Simulation summary

ordered In0.8Al0.2P0.2Sb0.8 (100) surface (space group Imm2), film thickness 8.9 Å | r²SCAN+SOC (remark: doubtful: it includes the strain energy of another functional's geometry) | surface energy 0.44 J/m²
CaAgF3 (space group R3c), (11-20) surface, 11.9 Å film | r2SCAN | surface energy 0.52 J/m²
BaZnAlSi2 (space group I-4m2), (100) surface, 8.9 Å film | HSE06 | work function Φ 3.41 eV
Pt5Rh2Mo2 (space group C2/m) | r2SCAN | cell volume per atom 14.9 A^3/atom
MnCoS3 (010) surface (space group P2_1/m), film thickness 6.5 Å | PBEsol+SOC (remark: doubtful) | total magnetic moment per atom 0.05 μB per atom
NiCo4Fe (11-20) surface (space group P3m1), film thickness 7.4 Å | HSE06 (remark: doubtful: it includes the strain energy of another functional's geometry) | surface energy 1.23 J/m²
InCaSr2N (space group P4/mmm), lanthanum-on-strontium substitution, substituted fraction x = 1/16 | r2SCAN | a-axis length 5.328 Å | unit cell dimension c 4.861 Å | mean distance between the dopant and its 2 nearest neighbours 2.451 Å | volumetric strain based on volume per atom -0.333 %
Al6CuPd5 (space group P2/m), neutral interstitial oxygen, 24 atoms/cell | vdW-DF-cx | mean density of states in a window of roughly ±0.4 eV centred on E_F 0.255 states/eV per atom